First-principles data

| Compound | Symmetry | Case | Functional | Remark | Result |
|---|---|---|---|---|---|
| C-type O$_3$Y$_2$ | - | pair made of a hydrogen interstitial defect and germanium substituting for yttrium (H$_\text{i}$–Ge$_\text{Y}$), charge state 0, at the Y site with 6 O neighbors at 2.28 Å | r2SCAN meta-GGA | - | Bader charge of one Y atom 4.2 Å from the defect center 2.20 e; Bader charge of one Y atom 4.6 Å from the defect center 2.21 e |
| antipolar orthorhombic (Pbca) ZrO2 with Tb on 12.5% of the cation sites and compensating vacancies on 3.12% of the O sites | - | stress-free, one quasi-random Zr28Tb4O62 cell | DFT-LDA | not checked against measurements; a more distorted form of the stress-free polar phase is lower | ΔE relative to the polar Pca2_1 phase -19.6 meV per formula unit |
| one Si atom on free-standing monolayer h-BN with a four-atom hole (one N and its three neighbours) whose 6 rim atoms each carry one H | - | - | transition-state theory on HSE06-D3(BJ) on r2SCAN+rVV10 geometries | not checked against measurements; the atom probably desorbs more easily than it passes; assumes that the spin changes freely; rough, by a factor of ten or more; no tunnelling | log10 k (k in s⁻¹) for crossing the sheet's penetration barrier at 25 °C, starting from the landing site -9.1; log10 k (k in s⁻¹) for crossing the sheet's penetration barrier at 400 °C, starting from the landing site 2.6 |
| amorphous In-Ga oxide (In:Ga = 1:5) | - | Ga atom (neighbours O at 1.82, 1.87 and 1.87 Å; H at 1.53 Å; nearest metal Ga at 3.13 Å; 1.53 Å from the defect) at interstitial H (charge -1; as H on metal; nearest metals Ga at 1.5 Å, In at 2.2 Å, Ga at 2.7 Å, Ga at 3.1 Å and Ga at 3.2 Å) | HSE06 ΔSCF on r2SCAN geometries | not checked against measurements; a learned potential made the glass; usually not the lowest form at this charge; without the cell's charged background, about 0.2 eV higher per unit of positive charge | Ga 2p XPS binding energy shift vs. the mean over Ga atoms in the defect-free film -0.08 eV |
| W | Pm-3n | Cl trapped at a vacancy, the lowest of the inequivalent W sites | PBEsol on rescaled r2SCAN geometries | not checked against measurements | log10 of the vacancy concentration per host atom required to trap 50% of the Cl at 100 °C -75.6; log10 of the vacancy concentration per host atom required to trap 50% of the Cl at 400 °C -42.3; log10 of the vacancy concentration per host atom required to trap 50% of the Cl at 800 °C -26.8 |
| splitting of surface-bound N$_2$H$_4$ into 2 surface-bound NH$_2$ fragments on molybdenum(321) with a pre-existing chlorine coverage of 7.2 atoms per nm² | - | simulation cell of 1.11 nm² in the surface plane | optB88-vdW//rev-vdW-DF2 | the same calculation in rev-vdW-DF2 missed its lab check on clean surfaces' barriers; any barrier to entering the layer is left out | energy of the activated complex relative to the reactant in the gas phase -1.26 eV |
| pristine iridium (111) substrate | - | C atom (in C2H5Ga; bonded to 2 H, C and Ga) of reacted GaEt3 (split into C2H5Ga (on Ir) and 2 × C2H5 (on Ir)), coverage 0.98 × 10¹⁴ cm⁻² | RPBE ΔSCF on r2SCAN+rVV10 geometries | not checked against measurements; other products may be lower | core-level C 1s binding-energy shift (relative to C bonded to 2 H, C and Ga in gaseous GaEt3, after adding the adsorbate-free surface's work function) -0.34 eV |
| amorphous 1:3:6 indium-gallium-zinc oxide | - | O atom (neighbours Zn at 1.89 Å (which has 4 O), Zn at 2.02 Å (4 O), Ga at 2.02 Å (5 O), Zn at 2.03 Å (4 O); 3.12 Å from the defect) at an O vacancy with one H 3.6 Å away (charge -1; as H on metal; the missing O was bonded to 4 Zn; the metals nearest to the vacant site are Zn at 1.6 Å, In at 1.6 Å, Zn at 1.9 Å, Zn at 3.3 Å and Zn at 3.5 Å) | LAK ΔSCF on r2SCAN geometries | not checked against measurements; a learned potential made the glass; metals trap two of the electrons, and in HSE06 such forms are almost never as stable as charge +1; without the cell's charged background, about 0.2 eV higher per unit of positive charge | O 1s XPS binding energy shift vs. the mean over O atoms in the defect-free film -0.44 eV |